{"compound": "Sr2IrNbO6", "space_group": "C2/m", "system": "electrons", "method": "HSE06 + SOC", "Seebeck coefficient at 600 K (doping 1e+18 per cm³) [μV/K]": -678, "Seebeck coefficient at 600 K (doping 1e+19 per cm³) [μV/K]": -480, "Seebeck coefficient at 600 K (doping 1e+20 per cm³) [μV/K]": -284, "Seebeck coefficient at 600 K (doping 1e+21 per cm³) [μV/K]": -100}